Simulation summary

Task: estimate the HSE06, as a correction to r2SCAN result for a (100)-oriented surface of LiGaO2 (lithium metagallate) (Pna21).
Answer: ionisation energy calculated with HSE06 7.81 eV and E_vac − E_C (HSE06) 2.71 eV

Q: What does HSE06, as a correction to r2SCAN+rVV10 give for the (010) surface of Cu2ZnSiS4 (Pc)?
A: The ionisation energy calculated with HSE06 is 6.08 eV and the E_vac − E_C (HSE06) is 2.97 eV.

Q: What does HSE06, as a correction to r2SCAN+U+rVV10 give for the (10-10) surface of 2H-BaNiO3 (P63/mmc)?
A: The ionisation energy calculated with HSE06 is 5.22 eV and the hybrid-functional (HSE06) electron affinity at the most stable facet is 1.97 eV.

Q: What does HSE06, as a correction to r2SCAN+rVV10 give for the (001) surface of Cs2Zn3SnP4 (Ibam) (against: CdTe)?
A: The ionisation energy calculated with HSE06 is 1.88 eV and the E_vac − E_C (HSE06) is 0.93 eV.

Task: estimate the HSE06, as a correction to r2SCAN+rVV10 result for Mg4STe3 (110) (I-42m) (remark: from the mean of two faces 0.5 eV apart).
Answer: ionisation energy calculated with HSE06 6.38 eV and hybrid-functional (HSE06) electron affinity at the most stable facet 3.23 eV

Task: estimate the HSE06, as a correction to r2SCAN result for the (0001) surface of α-Sr3(PO4)2 (R-3m).
Answer: ionisation energy calculated with HSE06 5.38 eV and E_vac − E_C (HSE06) -2.06 eV

Task: estimate the HSE06, as a correction to r2SCAN+rVV10 result for AsCdP (010) (Pna21) (remark: from the mean of two faces 0.6 eV apart; about 1.1 eV less on a face of like energy).
Answer: ionisation energy calculated with HSE06 5.68 eV and E_vac − E_C (HSE06) 3.68 eV

Q: What does HSE06, as a correction to r2SCAN+rVV10 give for the (110) surface of BeAl2SiN4 (I-42m) (remark: from the mean of two faces 1.3 eV apart)?
A: The ionisation energy calculated with HSE06 is 7.18 eV and the hybrid-functional (HSE06) electron affinity at the most stable facet is 2.49 eV.

Task: estimate the HSE06, as a correction to r2SCAN+rVV10 result for CuNdS2 (102) (P21/c) (remark: about 0.8 eV more on a face of like energy; 4f levels left out).
Answer: ionisation energy calculated with HSE06 5.15 eV and hybrid-functional (HSE06) electron affinity at the most stable facet 3.10 eV

Task: estimate the HSE06, as a correction to r2SCAN+rVV10 result for Al2BaTe4 (100) (P4/nbm).
Answer: ionisation energy calculated with HSE06 5.75 eV and hybrid-functional (HSE06) electron affinity at the most stable facet 3.63 eV

Q: What does HSE06, as a correction to r2SCAN+rVV10 give for AsGeSe (001) (Pnna)?
A: The ionisation energy calculated with HSE06 is 5.89 eV and the hybrid-functional (HSE06) electron affinity at the most stable facet is 3.91 eV.

Task: estimate the HSE06, as a correction to r2SCAN+rVV10 result for O3-type sodium chromium oxide (10-14).
Answer: ionisation energy calculated with HSE06 5.03 eV and hybrid-functional (HSE06) electron affinity at the most stable facet 0.15 eV

Task: estimate the HSE06, as a correction to r2SCAN+rVV10 result for AlCdCuS3 (110) (C2221).
Answer: ionisation energy calculated with HSE06 5.83 eV and hybrid-functional (HSE06) electron affinity at the most stable facet 3.35 eV

Task: estimate the HSE06, as a correction to r2SCAN+rVV10 result for hexagonal gadolinium indate (11-20).
Answer: ionisation energy calculated with HSE06 6.58 eV and hybrid-functional (HSE06) electron affinity at the most stable facet 3.12 eV

Task: estimate the HSE06, as a correction to r2SCAN+rVV10 result for the (100) surface of RuGe (P213) (remark: about 0.4 eV more on a face of like energy).
Answer: ionisation energy calculated with HSE06 4.56 eV and E_vac − E_C (HSE06) 3.95 eV

Task: estimate the HSE06, as a correction to r2SCAN+rVV10 result for AgCd2GaS4 (010) (Pmn21) (atoms: as cut).
Answer: ionisation energy calculated with HSE06 5.49 eV and E_vac − E_C (HSE06) 3.18 eV